{"formula": "non-crystalline HfO2 with 6.7 F atoms per square nanometre", "case": "top Hf atom (originally bonded to 5 F and 1 O) carrying 1 py (py = pyridine), 1.19 nm² supercell", "xc": "r2SCAN+rVV10", "remark": "a state may be metastable; one patch of a glass that a learned potential made; the surface is metastable, as it has a lower form", "net Bader charge on the Hf atom [e]": 2.80, "total net charge on the ligands (Bader) [e]": 0.13, "outward movement of the Hf atom [Å]": -0.39, "length of the shortest bond between Hf and a surface atom [Å]": 2.01, "number of bonds still linking the Hf atom to the surface": 7}
{"formula": "gas-phase electron-impact dissociative ionization RuCl3Br + e⁻ → Br⁺ + RuCl3 + 2e⁻", "xc": "r2SCAN-D4//ωB97X-D3(BJ)", "remark": "not checked against measurements; a ground state's spin is unsure", "thermochemical threshold Eth(0 K) [eV]": 13.97}
{"formula": "gaseous Al(C5Me5)Me2", "case": "name: dimethyl(pentamethylcyclopentadienyl)aluminium", "xc": "ωB97M-V//ωB97X-D3(BJ)", "remark": "not checked against measurements", "vertical ionization energy [eV]": 7.30, "adiabatic ionisation potential (AIP) [eV]": 6.96}
{"formula": "gas-phase electron-impact dissociative ionization RuF(OH) + e⁻ → F⁺ + Ru(OH) + 2e⁻", "xc": "ωB97M-V//ωB97X-D3(BJ)", "remark": "not checked against measurements", "thermochemical threshold Eth(0 K) [eV]": 22.46}
{"formula": "4H-SiC", "case": "chlorine on the carbon site, C_h site, net magnetic moment 0 μB when the charge is +1 and 1 μB when it is 0", "xc": "DFT-r2SCAN", "remark": "the spin is unsure", "generalized coordinate change ΔQ, charge states +1/0 [amu^½ Å]": 1.49, "ΔR_max between charge states +1 and 0 [Å]": 0.26}
{"formula": "a-InZnO (In:Zn = 1:1)", "case": "In atom (neighbours O at 2.04, 2.09, 2.31 and 2.37 Å; H at 1.70 Å; nearest metal Zn at 3.14 Å; 1.7 Å from the defect) at an O vacancy holding one H (charge -1; as H on metal; the missing O was bonded to 4 In; nearest metals In at 1.9 Å, In at 2.1 Å, In at 2.3 Å, In at 2.6 Å and Zn at 3.1 Å)", "xc": "LAK ΔSCF on r2SCAN geometries", "remark": "not checked against measurements; a learned potential made the glass; it may ionize in a larger cell; metals trap two of the electrons, and in HSE06 such forms are almost never as stable as charge +1; without the cell's charged background, about 0.2 eV higher per unit of positive charge", "EB(In 3d) − ⟨EB(In 3d, defect-free film)⟩ [eV]": -0.29}
{"formula": "atomic H adsorbed on Mo(110) precovered with 12.5 CO per nm²", "case": "1.12 nm² cell", "xc": "rev-vdW-DF2", "remark": "this method missed its lab check on clean surfaces", "formation energy with H2(g) as the reference state [eV]": -0.16, "adsorption energy relative to that on the clean surface (positive = destabilized) [eV]": 0.55}
{"formula": "Si(100)-(2×1), with one H on each dimer atom", "case": "band of the antisymmetric C-H stretch of CH3 bonded to N (the higher in wavenumber of 2 such; one mode per cell) at the reacting site after the step Si-H* + Hf(NEtMe)4 → Si-Hf(NEtMe)3* + HNEtMe, 1.2 nm² cell", "xc": "DFT-PBEsol", "remark": "the product may have lower forms", "harmonic vibrational wavenumber ν̃ [cm^-1]": 3011}
{"formula": "the gas-phase dissociative electron attachment e⁻ + cyclohexanone → C6H9O⁻ (SMILES O=C1[CH]CCCC1) + H", "xc": "CCSD(T)//ωB97X-D3(BJ)", "remark": "not checked against measurements", "thermochemical threshold Eth(0 K) [eV]": 2.35}
{"formula": "cubic GaAs", "case": "tungsten on the gallium site, +1 charge state with 2 unpaired e⁻", "xc": "DFT-PBEsol", "shortest W–As distance around W (×4) [Å]": 2.44, "longitudinal force constant ΦL(W–As) for the 4 As atoms nearest to W [eV/Å²]": 10.2}
{"formula": "Al", "sg": "Fm-3m", "case": "cleavage fracture on a (111) plane decorated with Ga_Al substitutional defects, Ga areal density 3.63 nm⁻², i.e. 1 per 4 in-plane primitive cells, uncharged cell, interlayer spacing 2.30 Å at the cut", "xc": "r2SCAN+rVV10 on r2SCAN geometries", "remark": "not checked against measurements", "change in unrelaxed cleavage energy per Ga atom with respect to the pristine crystal [eV]": -0.24, "σ_max of the rigid traction–separation curve (estimated at the r²SCAN peak position) [GPa]": 12.8, "relative change in peak traction compared with the pure crystal, estimated at the r2SCAN peak opening [%]": -8.4}
{"formula": "RuI2(CO)2⁻ formation from gaseous RuI2(CO)3 by electron-induced dipolar dissociation with loss of CO⁺", "xc": "PBE0-D3(BJ)//ωB97X-D3(BJ)", "remark": "not checked against measurements", "thermochemical threshold Eth(0 K) [eV]": 12.19}
{"formula": "Mg in place of Ti paired with a vacancy of O at the 180° domain wall on (100) in tetragonal PbTiO3", "case": "with a and b clamped to SrTiO3, charge 0, defect at (0.5, 0.5, 0.5) and (0.5, 0, 0.5) of the non-polar parent's cell, one defect per 65 Å² of wall", "xc": "LDA on r2SCAN+rVV10 geometries", "remark": "not checked against measurements", "defect-to-DW binding energy (positive means attraction) [eV]": 0.506, "magnitude of the energy change of the defect from one domain to the other [eV]": 0.001}
{"formula": "WCl5 on an amorphous SiO2 surface with an Si-CH3 density of 4.1 nm⁻²", "case": "molecular adsorption, coverage 0.69 nm⁻²", "xc": "r2SCAN+rVV10", "remark": "one small patch, and a learned potential made the glass", "Q_Bader(adsorbate), net [e]": -0.05, "change in vacuum level on adsorption [eV]": 0.65, "size of the Hirshfeld-partitioned spin moment on the adsorbed species [μB]": 0.98}
{"formula": "bare Ru(0001) surface", "case": "tetrakis(dimethylamido)titanium adsorbed on a full inhibitor layer of butanethiol (bound by BuSH → C4H9S* + ½ H2; 5.7 per nm²), less one molecule per cell,, surface cell area 1.57 nm²", "xc": "optB88-vdW//r2SCAN+rVV10", "remark": "not checked against measurements", "energy of molecular adsorption, with negative values meaning bound [eV]": -0.86}
{"formula": "natively oxidised tungsten (modelled by amorphous WO3 with 4.1 OH per square nanometre) against amorphous SiO2 with 4.1 OH per square nanometre", "case": "initial uptake of tricarbonyl(trimethylenemethane)ruthenium after the inhibitor butylphosphonic acid (100 Pa; a full layer wherever it stays), gas-phase precursor at a pressure of 10 Pa", "xc": "transition-state theory on rev-vdW-DF2//r2SCAN+rVV10 (no better than guessing on published processes)", "remark": "this method missed its lab check on sticking probabilities; first steps on ideal surfaces, not a film's selectivity; one patch of a glass that a learned potential made; the limits are for a further step that takes 1 s or no time; the reference surface relaxed to a lower form; the slab has a lower form; this approach missed its lab check on selectivity; uptake on SiO2 may be too high; uptake on oxidised W is rough", "lower limit of log10 of the uptake rate on oxidised W over that on SiO2 at 150 °C": 11.3, "lower limit of log10 of the uptake rate on oxidised W over that on SiO2 at 250 °C": 6.8, "lower limit of log10 of the uptake rate on oxidised W over that on SiO2 at 350 °C": 3.7, "upper end of the estimated range of log10 of the oxidized W to SiO2 uptake rate ratio at 150 °C": 15.2, "upper end of the estimated range of log10 of the oxidized W to SiO2 uptake rate ratio at 250 °C": 12.4, "upper end of the estimated range of log10 of the oxidized W to SiO2 uptake rate ratio at 350 °C": 10.5}
{"formula": "a-InGaZnO4", "case": "O atom (bonded to 2 In and 1 Ga; 3.59 Å from the defect) at an O vacancy holding two H (charge +2; as one H on metal and a hydroxyl; the missing O was bonded to 3 In and 1 Zn; nearest metals In at 1.8 Å, Zn at 2.0 Å, In at 2.4 Å, In at 2.6 Å and Ga at 3.5 Å)", "xc": "DFT-r2SCAN", "remark": "such values missed their lab check; a learned potential made the glass; includes a lasting rearrangement of the glass", "C_Q (e²qQ/h) of ¹⁷O [MHz]": 5.81, "asymmetry parameter η of the electric field gradient tensor": 0.30}
{"formula": "corundum (Al2O3)", "case": "silicon–carbon complex (Si_Al–C_Al), charge +2, atom: Si with 6 O at 1.78 to 1.86 Å, part of the defect", "xc": "PBEsol ΔSCF on r2SCAN geometries", "remark": "such values missed their lab check; the frozen core may make Si's shifts 10 to 20% too large", "ΔEB(Si 2p) relative to Si_Al (q = +1) [eV]": -0.25}
{"formula": "Cu", "sg": "Fm-3m", "case": "Cu-site Zr at the (111) ISF", "xc": "PBEsol on r2SCAN geometries", "remark": "not checked against measurements", "E_seg at the site nearest the fault plane, negative for binding [eV]": -0.034}
{"formula": "amorphous AlF3", "case": "reaction Al* + PMe3(g) → Al(PMe3)* at a top Al atom (originally bonded to 5 F), 1.39 nm² cell", "xc": "rev-vdW-DF2//r2SCAN+rVV10", "remark": "not checked against measurements; a state may be metastable; one site of one small amorphous model", "ΔE of ligand uptake [eV]": -1.08}
{"formula": "amorphous In-Ga-Zn oxide (In:Ga:Zn = 1:1:4)", "case": "metal atom (of those within 4 Å) whose 1s level changes most at an O vacancy (charge +2)", "xc": "LAK ΔSCF on r2SCAN geometries", "remark": "not checked against measurements; a learned potential made the glass; without the cell's charged background, about 0.2 eV higher per unit of positive charge; some sites include a lasting rearrangement of the glass", "avg. ΔBE(Zn 2p) (7 sites bonded to 3 O, vs. mean Zn BE of the defect-free film) [eV]": 0.87, "avg. ΔBE(Zn 2p) (4 sites bonded to 4 O, vs. mean Zn BE of the defect-free film) [eV]": 0.41}
{"formula": "a-In–Ga–Zn–O with cation ratio In:Ga:Zn = 3:1:1", "case": "In atom (neighbours O at 2.09, 2.10, 2.19, 2.22, 2.32 and 2.62 Å; nearest metal Zn at 2.98 Å; 3.04 Å from the defect) at interstitial H (charge +1; as a hydroxyl; nearest metals In at 2.6 Å, In at 2.6 Å, In at 3.0 Å, Ga at 3.2 Å and In at 3.8 Å)", "xc": "DFT-r2SCAN", "remark": "not checked against measurements; a learned potential made the glass; without the cell's charged background, about 0.2 eV higher per unit of positive charge; with the core hole its sign may differ", "In 1s binding energy shift in the initial-state approximation, relative to the In mean in the pristine film [eV]": 0.42, "In 1s BE shift (initial state only, same atom, defective minus pristine) [eV]": 0.29}
{"formula": "aqueous reaction H3PO4 + H6N2O2Si2 (SMILES O[Si]1(O)N[SiH2]N1) → Si(OH)2(NHSiH2NH2)(OP(O)(OH)2)", "case": "undissociated species, c = 1 mol/L, pure H2O as implicit solvent only", "xc": "DLPNO-CCSD(T)/CBS//B3LYP-D4 plus ωB97M-V/SMD solvation", "remark": "checked against only a few measurements", "G(products) − G(reactants) at 25 °C [kJ mol⁻¹]": -119.8}
{"formula": "amorphous porous organosilicate (SiCOH) with a 2:3 molar ratio of methyl groups to silicon (Si27C18O45H54 structural model)", "case": "one N2 molecule", "xc": "r2SCAN on r2SCAN+rVV10 geometries", "remark": "not checked against measurements; the glass is a bond-switching model; in some cells a lower path may be missing, or the top is approximate, as no saddle converged, or what the saddle joins is unconfirmed", "median permeation barrier over 5 cells (highest point on the lowest-barrier path through the glass, relative to the free gas) [eV]": -0.02, "median diffusion barrier over 5 cells (highest point on the lowest-barrier path through the glass, relative to the lowest-energy site) [eV]": 0.02}